diamond cubic elemental silicon (No. 227), interstitial Hf, charge +2, spin 1, about C3v symmetry, nucleus: Si with 4 Si at 2.35 to 2.52 Å and 1 Hf at 2.78 Å, 2.78 Å from the atom with the most spin, mean of 3 alike by r²SCAN on HSE06 geometries (remark: the ground state is unsure; the isotropic part lacks core polarization) -> isotropic hyperfine interaction with the ²⁹Si nucleus 1.96 MHz, anisotropic HF interaction constant b for ²⁹Si (defined by A∥ = a + 2b) -2.43 MHz